Calculated properties

## CdS (000$\bar{1}$) covered by Mo$_2$C
r2SCAN with HSE06 band edges results
remark: this method failed a lab check: a barrier's change between two contacts on one III–V crystal; this method failed a lab check: a barrier's change between two nitrides or other such compounds on Si or Ge
electron injection barrier: 0.400 eV
hole injection barrier: 1.76 eV

## cubic Pd (111) on a trigonal CaZn$_2$As$_2$ (0001) substrate
r2SCAN+rVV10 with HSE06 band edges results
remark: this method failed a lab check: a barrier's change between two metals on one substrate
electron injection barrier: 0.877 eV
hole injection barrier: 0.337 eV